First-principles data

formula  space group  case  theory  remark  result  measured
Mo3N  P6322  constrained to the Ti3N lattice  r2SCAN  -  frequency of the lowest Γ-point optical mode (negative values denote imaginary frequencies) 102.3 cm⁻¹  -
PdIn3  Cmcm  -  r2SCAN  -  electronic density of states near the Fermi level (within about 0.2 eV) 0.375 states/eV per atom  -
B2NAs  P-4m2  -1.6% [001] uniaxial strain  HSE06  -  calculated minimum direct energy gap 0.641 eV; ΔE vs. the undeformed cell 3.351 meV atom⁻¹; axial stress under uniaxial loading (tensile positive) -6.932 GPa  -
MgScRh  I4mm  -  HSE06  without LO-TO splitting  ω_max(Γ) 324 cm⁻¹  -
3R delafossite YCuO2  -  -  r2SCAN  -  unit-cell parameter a 3.533 Å; lattice constant c 17.00 Å; mass per unit volume 5.001 g/cm^3; average nearest-neighbour interatomic distance 1.927 Å  a = 3.533, c = 17.136 Å (delafossite)
Ga2Ge2O7  Fd-3m  -  MACE-MPA-0 (machine-learned potential)  -  VRH Poisson's ratio 0.383; polycrystalline P-wave velocity 6.291 km s⁻¹; transverse elastic wave velocity in the polycrystal 2.744 km s⁻¹; Debye temperature Θ_D from the average sound velocity 429.2 K  -
Li2ZrCl6  R-3  -  r2SCAN  doubtful  electron effective mass m* 3.23 m₀  -
HfAgInSn  Pmmm  -  PET-OMAD-S (machine-learned potential)  -  frequency of the lowest Γ-point optical mode (negative values denote imaginary frequencies) 79.36 cm⁻¹  -